Calculated properties

compound; symmetry; case; functional; remark; result
ReCl6 (rhenium hexachloride); R-3, #148; -3% uniaxial strain along [0001], other dimensions held; DFT (LDA); -; magnetization M 0.00 Bohr magnetons per atom
TaNbC2; P-6m2; at 10 GPa; DFT-PBE; without LO-TO splitting; maximum zone-center phonon frequency (no LO-TO splitting) 710 1/cm
Er2InNi2; P4/mbm, #127; -; DFT-PBE; -; average volume per atom 19.4 A^3/atom
ReS3SeW; P3m1, #156; -; rVV10; -; "calculated density 7.881 g cm⁻³; mean NN distance 2.455 Å; unit-cell edge length a 3.251 Å; unit-cell edge length c 25.10 Å; average distance from the Re site to its 6 nearest neighbors 2.462 Å"
HfZr3N4; Pm-3m; on the lattice of HfTi3N4; DFT-PBE; -; mean density of states in a window of roughly ±0.2 eV centred on E_F 0.269 states/eV per atom
Hg2AsI; R3m; -; r²SCAN+D3(BJ); doubtful: it includes the strain energy of another functional's geometry; ΔH_f -0.16 eV per atom
Al2O6ScY; P-3m1, #164; -; revTPSS; -; hole effective mass (harmonic mean over directions) 1.162 mₑ
Mn2NaO8Rh3; R3m, #160; -; PBE+U; -; "unit-cell edge length a 6.251 Å; unit-cell edge length c 14.84 Å"
Fe2MnNi9; P4/mmm, #123; +2.25% biaxial strain in the (001) plane; DFT-PBEsol; -; strain perpendicular to the (001) plane -2.589 %
Al4CdO7; C2/c, #15; +2.4% uniaxial strain along [100], other dimensions held; DFT-PBEsol; doubtful; hole effective mass (harmonic mean over directions) 1.463 mₑ
Al6AsP5; P3m1, #156; -; GFN1-xTB (tight binding); -; lowest Γ-point phonon frequency excluding acoustic modes (imaginary reported as negative) 47.67 1/cm
GeSi3C3Sn; P3m1; at 12 GPa; TPSS; -; average volume per atom 13.1 A^3/atom